Computed values

clean monoclinic HfO2(-111) slab, C atom (bonded to O and Co) of intact adsorbed CoCp(CO)2, coverage 0.76 per nm² / r²SCAN+rVV10 / bond length C-O 1.19 Å / bond length C-Co 1.65 Å / height above the adsorbate-free surface's top heavy atom 1.3 Å
bare monoclinic ZrO2(-111), C atom (bonded to O and Co, and to O of the surface) of intact adsorbed CoCp(CO)2, coverage 0.75 per nm² / r²SCAN+rVV10 / bond length C-O 1.29 Å / bond length C-Co 1.85 Å / bond length C-O (to the surface) 1.34 Å / height above the adsorbate-free surface's top heavy atom 1.1 Å